Within r2SCAN+rVV10, Ru2 cluster on H-terminated Si(111) (one H per top Si atom) (best structure found, including reacted configurations) (remark: an atom lies within the surface; the lowest form lies wholly beneath the top layer; it reacts with the surface, and a lower structure may well be missing) is found to have a d_min to surface Si of 2.38 Å and a cluster–substrate binding energy excluding the relaxation of the detached cluster (positive = bound) of 8.79 eV.